DFT results

compound & space group & functional & transverse sound velocity vt of the polycrystalline aggregate [km/s] & Debye temperature derived from elastic moduli [K] \\
\hline
rhombohedral Zn2HfSnO6 & R3, No. 146 & MACE-MPA-0 (machine-learned potential) & 2.149 & 317.0 \\